Measurements on SrSe (Fm-3m) find a zone-centre TO phonon of 141 cm⁻¹. At the revPBE level, rock-salt SrSe in Fm-3m (remark: without LO-TO splitting) shows a highest optical phonon frequency at Γ of 120 1/cm.
According to rev-vdW-DF2, TaSiC2 in Pmm2 has an average DOS within approximately ±0.2 eV of the Fermi level of 0.361 states/eV per atom.
At the PBE level, Pb5SSe4 in Immm (+2.4% uniaxial deformation along [001]) shows an average volume per atom of 30 Å³/atom.
According to PBE, GeHfPt in F-43m (keeping the TiPtGe lattice) has a calculated electronic band gap of 1.3 eV.
At the PET-OMAD-S (machine-learned potential) level, AlGaSb2 in Cm shows a formation energy per atom of 0.0 eV atom⁻¹.
According to r2SCAN, CsCl-type InY has an average DOS within approximately ±0.2 eV of the Fermi level of 0.477 states/eV per atom and an avg. Fermi velocity v_F of 4.850 10⁵ m/s.
According to LDA, Pt2Re2SeTe7 in P3m1 (remark: doubtful: it includes the strain energy of another functional's geometry) has a formation energy per atom of 0.1 eV atom⁻¹.
At the optB86b-vdW level, an ultrathin sheet of MoNbS4 shows an average DOS within approximately ±0.2 eV of the Fermi level of 0.489 states/eV per atom.